Crystal	Symmetry	Functional	Remark	Calculated difference between the direct and fundamental G0W0 band gaps without excitonic effects [eV]
As$_{4}$Se$_{4}$	P2$_{1}$/c, no. 14	G₀W₀@r²SCAN	-	0.37
TlGaSe2	I4/mcm	G₀W₀@r²SCAN	-	0.00
tetragonal LiInO$_{2}$	-	G₀W₀@r²SCAN	-	0.65
Ca$_{2}$CeO$_{4}$	Pbam, no. 55	G₀W₀@r²SCAN	-	0.13
ZnMo$_{2}$Re$_{2}$S$_{8}$	Imm2, no. 44	G₀W₀@r²SCAN	-	0.08
PbSb2O6-type SrSb$_{2}$O$_{6}$	P$\bar{3}$1m, no. 162	G₀W₀@r²SCAN	-	0.26
rutile TiO2	P42/mnm	G₀W₀@r²SCAN	-	0.00
Na$_{2}$SiTeO$_{6}$	R3, no. 146	G₀W₀@r²SCAN	-	0.15
BaZn$_{2}$O$_{3}$	Cmc2$_{1}$, no. 36	G₀W₀@r²SCAN	-	0.00
Ag$_{2}$CdSiSe$_{3}$S	Cm, no. 8	G₀W₀@r²SCAN	-	0.11
KErTe2	R-3m	G₀W₀@r²SCAN	4f levels left out	1.07
CsSc(SeO3)2	Pnma	G₀W₀@r²SCAN	-	0.03
rock-salt CaO	Fm$\bar{3}$m, no. 225	G₀W₀@r²SCAN	-	0.45
karrooite (MgTi2O5)	Cmcm	G₀W₀@r²SCAN	-	0.05
InGaO$_{3}$ II	-	G₀W₀@r²SCAN	-	0.30
Sr$_{2}$La$_{2}$O$_{5}$	Cmce, no. 64	G₀W₀@r²SCAN	-	0.00